Relaxed structures from a DFT study of the reaction Rh(CH2CHCH2)(CO)2* → Rh(CO)2* + CH2CHCH2* on Rh(211) precovered with 7.5 CO per nm²

They can include metastable forms and reference structures, such as a clean host or a free molecule. Learned potentials proposed many of the starting structures, and made any amorphous part.

A slab (C8O8Rh72), relaxed in rev-vdW-DF2 with the first 36 atoms held:
88
Lattice="10.4379 0 0 -2.0876 10.227 0 0 0 25" pbc="T T F"
Rh 9.394 0.852 6
Rh 7.307 2.557 6
Rh 5.219 4.261 6
Rh 3.131 5.966 6
Rh 1.044 7.67 6
Rh -1.044 9.375 6
Rh 3.479 0 6.778
Rh 1.392 1.704 6.778
Rh -0.696 3.409 6.778
Rh 7.654 5.114 6.778
Rh 5.567 6.818 6.778
Rh 3.479 8.523 6.778
Rh 5.915 0.852 7.556
Rh 3.827 2.557 7.556
Rh 1.74 4.261 7.556
Rh -0.348 5.966 7.556
Rh 8.002 7.67 7.556
Rh 5.915 9.375 7.556
Rh 0 0 8.334
Rh 8.35 1.704 8.334
Rh 6.263 3.409 8.334
Rh 4.175 5.114 8.334
Rh 2.088 6.818 8.334
Rh 0 8.523 8.334
Rh 2.436 0.852 9.112
Rh 0.348 2.557 9.112
Rh 8.698 4.261 9.112
Rh 6.611 5.966 9.112
Rh 4.523 7.67 9.112
Rh 2.436 9.375 9.112
Rh 6.959 0 9.89
Rh 4.871 1.704 9.89
Rh 2.783 3.409 9.89
Rh 0.696 5.114 9.89
Rh -1.392 6.818 9.89
Rh 6.959 8.523 9.89
Rh 7.307 2.556 10.643
Rh 5.22 4.256 10.642
Rh 3.121 5.961 10.649
Rh 1.044 7.668 10.65
Rh 9.39 0.845 10.652
Rh -1.05 9.365 10.655
Rh 1.374 1.693 11.422
Rh 9.726 3.394 11.42
Rh 7.657 5.106 11.42
Rh 5.561 6.797 11.401
Rh 3.465 8.505 11.418
Rh 1.372 10.203 11.421
Rh 5.915 0.853 12.166
Rh 3.83 2.56 12.165
Rh 1.734 4.272 12.191
Rh -0.351 5.953 12.211
Rh 8.006 7.673 12.207
Rh 5.925 9.377 12.187
Rh 8.335 1.695 12.982
Rh 6.245 3.407 13.014
Rh 4.181 5.099 12.999
Rh -0.026 8.489 12.965
Rh 2.068 6.8 13.113
Rh 8.348 10.2 13.093
Rh 6.563 5.929 13.699
Rh 4.531 7.636 13.738
Rh 2.446 0.835 13.838
Rh 0.332 2.545 13.76
Rh 2.416 9.37 13.844
Rh 8.639 4.181 13.863
Rh 4.866 1.698 14.427
Rh 2.772 3.451 14.465
Rh 9.033 6.787 14.548
Rh 4.911 10.223 14.465
Rh 0.672 5.106 14.602
Rh 6.899 8.475 14.581
C 0.668 0.801 14.892
C 2.797 7.646 14.907
C 3.704 0.249 15.457
C 8.241 3.602 15.575
O 0.396 0.632 16.034
C 1.915 4.35 16.029
C -0.127 6.343 16.038
C 7.617 7.198 15.96
C 5.999 9.597 16.026
O 2.751 7.346 16.053
O 3.548 0.072 16.61
O 8.009 3.257 16.648
O 7.339 6.813 17.029
O 2.072 4.325 17.186
O 0.054 6.612 17.156
O 6.002 9.786 17.177
